TaNiIr (P63/mmc) was studied in DFT (r2SCAN), where its volume equals 14 Å³ per atom.

Within DFT (r2SCAN), TaPd3Zn2 (P4/mmm) is found to have a volume of 15 Å³ per atom.

Fe3IrP2 (No. 26) was studied in DFT (r2SCAN), where its volume equals 12 Å³ per atom.

Within DFT (r2SCAN), L12 NiPt3 is found to have a volume of 14 Å³ per atom.

AlSnO(BO3) (Pnma) was studied in DFT (r2SCAN), where its volume equals 11 Å³ per atom.

Y3UZr2N6 (No. 12) was studied in DFT (r2SCAN), where its volume equals 14 Å³ per atom.

Within DFT (r2SCAN), MnRh3Zn4 (P4/mmm) is found to have a volume of 14 Å³ per atom.

Within DFT (r2SCAN), YRuGe (No. 139) is found to have a volume of 20 Å³ per atom.

Within DFT (r2SCAN), Sr2SiO3Cl2 (No. 87) is found to have a volume of 19 Å³ per atom.

Hf5Pd3 (No. 123) was studied in DFT (r2SCAN), where its volume equals 19 Å³ per atom.

Mg3Cu8Ge (R3m) was studied in DFT (r2SCAN), where its volume equals 14 Å³ per atom.

Sr6PtCu (No. 163) was studied in DFT (r2SCAN), where its volume equals 44 Å³ per atom.